First-principles data

compound	space group	experiment	method	result
KIrCl6	F-43m	-	r²SCAN+rVV10	EFG V_zz (K) 0.00 ×10²¹ V/m²; EFG V_zz (Ir) 0.00 ×10²¹ V/m²; EFG V_zz (Cl) 21.6 ×10²¹ V/m²; EFG asymmetry (Cl) 0.08; Cl NQCC (absolute value) 42.7 MHz; maximum chlorine nuclear quadrupole resonance (NQR) frequency 21.4 MHz
C17H17ClN2O2	Pc	-	r²SCAN+rVV10	H–O nearest-neighbor distance 1.02 Å; C–H nearest-neighbor distance 1.08 Å; C–N nearest-neighbor distance 1.29 Å; C–O nearest-neighbor distance 1.34 Å; first-neighbor distance r(C–C) 1.38 Å; O–N nearest-neighbor distance 1.39 Å
LuRu	Pm-3m, cubic	-	r2SCAN meta-GGA	N(E_F) 0.79 per eV per atom
AgSnTeO6	C2/c, monoclinic	-	r2SCAN meta-GGA	average spin moment m_s per Ag site including the moments it induces 1 μB
Ag5BiS4	Pmmn, orthorhombic	-	r2SCAN meta-GGA	Bader volume averaged over Ag sites 19.8 Å³; Bader volume averaged over Bi sites 23.6 Å³; Bader volume averaged over S sites 23.5 Å³
Rb2HgPtBr6	Fm-3m, cubic	-	r²SCAN+rVV10	occupation n_4p per Rb atom 6.0; occupied Rb 4p band centre relative to E_F -11.29 eV; occupation n_5d per Hg atom 9.9; occupied Hg 5d band centre relative to E_F -6.90 eV; occupation n_5d per Pt atom 8.5; occupied Pt 5d band centre relative to E_F -3.86 eV
TiS2	R-3m, rhombohedral	TiS2 (C6 (CdI2 type), P-3m1): optical gap 0.7 eV (298 K, near-stoichiometric, slightly Ti-rich)	HSE06 hybrid DFT	theoretical smallest direct band-gap energy E_g,dir 1.14 eV; theoretical band gap with SOC 0.51 eV
ZrSe2S	P2_1/m, monoclinic	-	r²SCAN+rVV10	single-crystal elastic constant C44 19.2 GPa; single-crystal elastic constant C55 9.5 GPa; single-crystal elastic constant C66 19.6 GPa; single-crystal elastic constant C15 -0.4 GPa; single-crystal elastic constant C25 0.1 GPa; single-crystal elastic constant C35 0.8 GPa